DFT results

crystal, case, functional, remark, reacting Ru-N distance at the transition state [Å], minimum reacting Ru-C separation at the transition state among 4 [Å], longest of the 4 reacting Ru–C distances at the transition state [Å]
amorphous SiO2 with 4.1 OH per nm², "reaction [C4H12NSi]* + Ru(C6H6)(chd) → [C4H12NSi]Ru(C6H6)* + chd (Ru(C6H6)(chd) = (benzene)(1,3-cyclohexadiene)ruthenium) at a full inhibitor layer of bis(dimethylamino)dimethylsilane (bound by SiMe2(NMe2)2 + H* → SiC4H12N* + C2H7N; 2.1 per nm²), less one molecule per cell,, 1.45 nm² cell", r2SCAN+rVV10, a spectator ligand has slipped on or left its metal; an unconfirmed saddle; one patch of a glass that a learned potential made; the reference layer relaxed to a lower form; the slab has a lower form, 2.22, 2.09, 3.08